First-principles data

silver zinc oxide Ag2ZnO2 in P4_32_12
functional: HSE06
calculated VBM–CBM gap: 1.3 eV

intermetallic Sc9MgZr2 in P4/mmm
functional: r2SCAN
calculated VBM–CBM gap: 0.0 eV

cesium lithium gold fluoride Cs2LiAu3F12 in R-3
functional: HSE06
calculated VBM–CBM gap: 4.6 eV

RhTeS in P2_13
functional: HSE06
calculated VBM–CBM gap: 0.0 eV

cesium potassium lanthanum chloride Cs2KLaCl6 in P2_1/c
functional: HSE06
calculated VBM–CBM gap: 6.8 eV

thallium calcium neptunium sulfide Tl2CaNpS4 in P2/m
functional: HSE06
calculated VBM–CBM gap: 1.5 eV

cadmium selenide CdSe in P6_3mc
functional: HSE06
calculated VBM–CBM gap: 1.6 eV
measured: CdSe (phase not stated): band gap = 1.74 eV (direct, approximate)

lead titanium fluoride PbTiF5 in C2/c
functional: HSE06
calculated VBM–CBM gap: 3.5 eV